When a Mo dopant on an In site in bixbyite indium sesquioxide (charge +1, spin 1, on the In site with 6 O at a mean 2.19 Å, about C2 symmetry, nucleus: In with 6 O at 2.11 to 2.24 Å, 3.85 Å from the atom with the most spin, mean of 2 alike) is calculated with PBEsol on HSE06 geometries, the ¹¹⁵In nuclear quadrupole coupling constant is -137 MHz and the Voronoi atomic spin population ρ is 0.002 electrons.